Calculated properties

Crystal & Space group & Method & Remark & Mixing energy relative to K2SCl6 and K2SBr6 in the Fm-3m structure [meV per atom] \\
\hline
tetragonal K2SBr5Cl & I4mm, tetragonal & WC & doubtful: the cell and its end members may not have kept one structure & 3.198 \\